{"formula": "quartz-type GeO2", "case": "defect pair of F replacing O and Si replacing Ge, charge +1, atom: F with 1 Si at 1.59 Å, part of the defect", "xc": "HSE06 ΔSCF on r2SCAN geometries", "remark": "such values missed their lab check, which had only other elements", "F 1s BE shift referenced to the fluorine-on-oxygen defect with charge +1 [eV]": -1.45}
{"formula": "diffusion of ruthenium along the Σ3 (111)[1-10] symmetrical tilt grain boundary in face-centered cubic copper", "xc": "DFT-r2SCAN", "remark": "this method missed its lab check", "segregation energy relative to the most stable site in bulk Cu (negative = favourable) [eV]": 0.02}
{"formula": "anatase TiO2", "sg": "I41/amd", "case": "Ti vacancy defect, net spin 2 μB at charge 0 and 1 μB at charge -1, in a metastable form at charge 0", "xc": "DFT-HSE06", "remark": "one charge is never the lowest (negative U); such energies were too low in their lab check", "photon energy of vertical emission on electron capture at charge 0, if radiative [eV]": 0.40}
{"formula": "gas-phase proton-transfer reaction SiF2(OH)2 + H2O → SiF(OH)3 + HF", "xc": "PBE0-D3(BJ)//ωB97X-D3(BJ)", "enthalpy of reaction at 298 K [kJ mol⁻¹]": 36.2}
{"formula": "amorphous oxide of Ga and Zn in the atomic ratio 1:2", "case": "Zn atom (with a share of the trapped electrons; neighbours O at 1.94, 1.98 and 2.00 Å; nearest metal Zn at 2.50 Å; 1.76 Å from the defect) at an O vacancy with one H 3.9 Å away (charge -1; as H on metal; the missing O was bonded to 4 Zn; the metals nearest to the vacant site are Zn at 1.6 Å, Zn at 1.8 Å, Zn at 1.9 Å, Zn at 2.1 Å and Zn at 2.9 Å)", "xc": "r2SCAN ΔSCF", "remark": "not checked against measurements; a learned potential made the glass; it may ionize in a larger cell; metals trap two of the electrons, and in HSE06 such forms are almost never as stable as charge +1; without the cell's charged background, about 0.2 eV higher per unit of positive charge", "ΔBE(Zn 2p) relative to the Zn mean in the defect-free film [eV]": -0.61}
{"formula": "m-HfO2", "case": "Os replacing Hf, charge +1, spin 3/2, about C1 symmetry, nucleus: Hf with 7 O at 2.03 to 2.33 Å, 3.37 Å from the atom with the most spin", "xc": "DD-PBE0 on HSE06 geometries", "atomic spin population (Voronoi partitioning) [electrons]": 0.006}
{"formula": "amorphous In2O3", "case": "O atom (bonded to 3 In; 3.04 Å from the defect) at interstitial H (charge -1; as H on metal; nearest metals In at 1.7 Å, In at 2.2 Å, In at 2.6 Å, In at 2.8 Å and In at 2.9 Å)", "xc": "LAK on r2SCAN geometries", "remark": "such values missed their lab check; a learned potential made the glass; usually not the lowest form at this charge", "nuclear quadrupole coupling constant C_Q of ¹⁷O [MHz]": 4.84}
{"formula": "amorphous oxide of In and Zn in the atomic ratio 1:5", "case": "O atom (bonded to 2 In and 2 Zn; 3.17 Å from the defect) at an O vacancy holding one H (charge +1; as H on metal; the missing O was bonded to 2 In and 2 Zn; nearest metals Zn at 2.0 Å, In at 2.2 Å, Zn at 2.3 Å, In at 2.4 Å and In at 2.8 Å)", "xc": "HSE06 on r2SCAN geometries", "remark": "such values missed their lab check; a learned potential made the glass", "nuclear quadrupole coupling constant C_Q of ¹⁷O [MHz]": -2.65}
{"formula": "amorphous oxide of In and Ga in the atomic ratio 2:1", "case": "In atom (neighbours O at 2.04, 2.06, 2.09, 2.17 and 2.54 Å; nearest metal Ga at 3.10 Å; 2.18 Å from the defect) at an O vacancy (charge +2; the missing O was bonded to 4 In; nearest metals In at 2.1 Å, In at 2.2 Å, In at 2.4 Å, In at 2.7 Å and In at 3.2 Å)", "xc": "LAK ΔSCF on r2SCAN geometries", "remark": "not checked against measurements; a learned potential made the glass; without the cell's charged background, about 0.2 eV higher per unit of positive charge", "ΔBE(In 3d) relative to the In mean in the defect-free film [eV]": 0.36}
{"formula": "bilayer of MoSiGeN4 (N-Ge-N-Mo-N-Si-N from the bottom) on MoSiGeN4 (N-Si-N-Mo-N-Ge-N from the bottom) in AbBcBbA CbBaBbC stacking", "case": "sites lettered from the bottom, anions in capitals", "xc": "DFT (LDA)", "remark": "not checked against measurements", "valence band edge referenced to the upper vacuum level [eV]": -5.284, "CBM vs. vacuum (top surface) [eV]": -4.037}
{"formula": "m-ZrO2", "case": "interstitial O, net spin 1 μB at charge +1 and 0 μB at charge 0", "xc": "DFT-HSE06", "remark": "one charge is never the lowest (negative U); one vibration describes it poorly; the host also self-traps holes; from an extrapolated curve; such barriers missed their lab check, and real ones can be far lower", "hole capture barrier Eb (classical, CCD, initial charge state q = 0) [eV]": 0.04, "Marcus barrier for hole capture in charge state 0 [eV]": 0.05}
{"formula": "Al3Cu2", "sg": "P-3m1", "case": "free-standing [2-1-10] NW (diameter 0.74 nm), 12 atoms per repeat, as Al7Cu5, 300 K, current along the wire", "xc": "DFT-r2SCAN", "remark": "not checked against measurements; partly reconstructed from the ideal cut", "ballistic conductance [G₀]": 5.50, "G_ballistic/A [×10¹⁵ S/m²]": 1.00, "ballistic conductance per unit area relative to bulk": 1.83, "conductivity normalised by its bulk value at the same constant τ": 1.88}